First-principles data

Formula & Space group & Case & Theory & Remark & Result & experimental value \\
\hline
ZrSi₂O₆ & Cm, monoclinic & cell parameters taken from ZrTi₂O₆ & r²SCAN & without LO-TO splitting & highest Γ-point phonon frequency 753 cm-1 & - \\
dicobalt silicide & P6₃/mmc, hexagonal & - & RPA@PBEsol & doubtful: it includes the strain energy of another functional's geometry & ΔEf -0.2 eV/atom & Co2Si (Pnma): formation enthalpy = -27.6 kcal/mol (298 K, listed as formation energy) \\